the gas-phase insertion Ta(CH3)3Cl2 + SiH2 → Ta(SiH2CH3)(CH3)2Cl2 | transition-state theory with Eckart tunneling on PBE0-D3(BJ)//ωB97X-D3(BJ) (remark: the same calculation in ωB97M-V missed its lab check on rates; a lower saddle may exist; may be far slower at low pressure) | log10 of the high-pressure-limit rate constant (cm³ molecule⁻¹ s⁻¹) at 100 °C: -15.0 | log10 of the high-pressure-limit rate constant (cm³ molecule⁻¹ s⁻¹) at 200 °C: -14.6 | log10 of the high-pressure-limit rate constant (cm³ molecule⁻¹ s⁻¹) at 300 °C: -14.3 | log10 of the high-pressure-limit rate constant (cm³ molecule⁻¹ s⁻¹) at 400 °C: -14.0
cubic molybdenum (space group Im-3m), platinum substitutional | LAK + defect scattering theory | residual resistivity per atomic percent in the dilute limit: 7.32 μΩ cm per at.%
reaction [Ti(OH)4(H2O)2] + C7H5NO4 ⇌ [TiO(C7H3NO4)(H2O)3] + 2 H2O in aqueous solution, ligand, in any protonation state: dipicolinate | ωB97M-V/C-PCM//B3LYP-D4 with no outer waters (remark: not checked against measurements, and ωB97M-V/SMD's mean absolute error on binding constants is 8.1 log units) | log K at 25 °C: 14.1
Hf0.5Zr0.5O2:Mg (Pca2₁, 3.12% cation-site substitution, 1.56% of O sites vacant for charge balance), εxx = εyy = +2% referred to the polar phase's (001) plane, this phase's own lowest-energy orientation, one SQS realization, Zr16Hf15MgO63 | DFT-r2SCAN (remark: not checked against measurements) | energy relative to the polar o-phase (Pca2_1) film: -14.3 meV per formula unit
monoclinic hafnium dioxide (space group P21/c), molybdenum atom occupying a hafnium lattice site, spin-polarized, total moment 2 μB at charge state 0 and 3 μB at charge state -1 | DFT-r2SCAN | configuration-coordinate difference ΔQ between the q = 0 and q = -1 equilibrium geometries: 2.98 amu^½ Å | max. atomic displacement, 0/-1: 0.28 Å
dissociation of GaH2Cl into GaHCl and H in the gas phase | PBE0-D3(BJ)//ωB97X-D3(BJ) (remark: not checked against measurements) | ΔE_diss(0 K): 3.17 eV
the aqueous oxidation of the Si-Sb bond of SiH2(OH)-SbH2 (a cluster model of antimony-doped silicon) by H2O2, 3 further explicit waters, etchant at 1 mol/L, an alternative to the lowest path found, one-step oxidation | r²SCAN-D4/SMD//B3LYP-D4 (remark: this method missed its lab check) | activation free energy at 25 °C (largest rise from the reactants or any earlier minimum): 53.1 kJ mol⁻¹
CH4* → CH3* + H* on Ru(0001) | harmonic transition-state theory on RPBE//rev-vdW-DF2 | log10 kb (s⁻¹ per site, unit coverages) at 300 °C: 5.9 | log10 of the reaction probability per gas-surface collision at 300 °C: -9.7
the reaction CNH2* → CNH* + H* on Si-terminated C54-TiSi2(111) | optB88-vdW//rev-vdW-DF2 (remark: the same calculation in rev-vdW-DF2 missed its lab check) | reaction barrier measured from the adsorbed reactant: 0.98 eV
gas-phase dissociative ionization e⁻ + GaHEt2 → GaEt2⁺ + H + 2 e⁻ | CCSD(T)//ωB97X-D3(BJ) (remark: not checked against measurements) | thermochemical threshold Eth(0 K): 9.25 eV
gas-phase dissociative ionization e⁻ + Co(acac) → Co⁺ + acac + 2 e⁻, acac: acetylacetonato | r²SCAN-D4//ωB97X-D3(BJ) (remark: not checked against measurements) | thermochemical threshold Eth(0 K): 11.84 eV
isolated V⁰–Kr⁰ atom pair, lowest state found, E(AB) − E(A) − E(B) | scalar-relativistic PBE0 (remark: not checked against measurements) | interaction energy at a separation of 0.6 Å: 802.5 eV | interaction energy at a separation of 0.7 Å: 492.6 eV | interaction energy at a separation of 0.8 Å: 309.3 eV | interaction energy at a separation of 0.9 Å: 195.5 eV | interaction energy at a separation of 1 Å: 126.5 eV | interaction energy at a separation of 1.1 Å: 83.57 eV
the reaction MoCl4* → MoCl3* + Cl* on Mo/N-terminated β-Mo2N(001) | harmonic transition-state theory on rev-vdW-DF2 (remark: this method missed its lab check on barriers; it probably has a faster way to split) | lg(k_fwd/s⁻¹) at 200 °C: 7.0 | lg(k_fwd/s⁻¹) at 300 °C: 8.0 | lg(k_fwd/s⁻¹) at 400 °C: 8.7 | log10 kb (s⁻¹ per site, unit coverages) at 300 °C: 8.8 | log10 of the reaction probability per gas-surface collision at 300 °C: 0.0
gas-phase reaction ZnCl2 + H2O → ZnCl(OH) + HCl | transition-state theory on ωB97M(2)//ωB97M-V (remark: not checked against measurements; the saddle lies below the separated products; the barrier from the reactants' complex may be much higher) | common logarithm of the pseudo-unimolecular rate constant in s⁻¹ at 200 °C with the co-reactant at 100 Pa: -2.1 | common logarithm of the pseudo-unimolecular rate constant in s⁻¹ at 300 °C with the co-reactant at 100 Pa: -1.0 | common logarithm of the pseudo-unimolecular rate constant in s⁻¹ at 400 °C with the co-reactant at 100 Pa: -0.2
a-Al2O3-coated a-InGaZn4O7, added F atom (bonded to 2 Al at 1.75 to 1.96 Å with an angle of 100°; 1.8 Å into the amorphous Al2O3 from the interface) at an O vacancy with added 2 F (charge 0; 0.9 Å into the amorphous Al2O3 from the interface) in a stack | PBEsol ΔSCF on HSE06 geometries (remark: atoms' shifts narrowly missed their lab check; one small model of the interface) | F 1s binding energy relative to the valence band maximum of amorphous InGaZn4O7, calibrated to one measured peak: 684.34 eV
amorphous Si3N4 with 4.3 NH2 and 4.3 NH per nm², Si atom (bonded to H and 3 Cl, and to N of the surface) of intact adsorbed SiHCl3, coverage 0.86 per nm² | PBEsol ΔSCF on r²SCAN+rVV10 geometries (remark: not checked against measurements; one small patch, and a learned potential made the glass; the surface is metastable, as it has a lower form) | ΔBE(Si 2p3/2) vs. Si bonded to H and 3 Cl in SiHCl3(g): -2.73 eV